When CuPt-ordered AlGaAs2 (-3% [0001] uniaxial strain) is calculated with GGA-PBEsol, the ⟨ε_⊥⟩ is 0.668 %.